Computed values

* magnesium cadmium zinc oxide MgCd2ZnO4 (Imma): hybrid DFT (HSE06) atomic volume 11 Å3/atom
* Hf2SbS (R3m): DFT (r2SCAN) (remark: doubtful) resistivity ρ at 300 K 60 μΩ cm
* zinc-blende ZnSe (F-43m): hybrid DFT (HSE06) theoretical VBM–CBM gap 2.5 eV [expt.: band gap 2.58 eV (sphalerite, at Γ)]
* iron niobium oxide FeNbO4 (Pnc2): DFT (r2SCAN) (remark: not the ground state) enthalpy of formation -2.4 eV per atom
* tin mercury sulfide SnHgS2 (P3m1): r2SCAN+SOC (remark: doubtful: it relaxed to a cell whose proportions differ from the given one's by over 8%) atomic volume 28 Å3/atom
* Ca2Au2AsP (P3m1): PET-MAD-S 1.6 (machine-learned potential) softest optical mode frequency at q = 0 (negative if unstable) 37.60 1/cm
* MnNi3Ga2 intermetallic (P-3m1): HSEsol atomic volume 12 Å3/atom
* cesium lanthanum oxide CsLaO2 (P6_3/mmc): hybrid DFT (HSE06) calculated density 5.986 g/cc, mean nearest-neighbour distance 2.636 Å, lattice constant a 3.760 Å, unit-cell edge length c 13.77 Å, mean Cs-site bond distance (CN = 6) 3.139 Å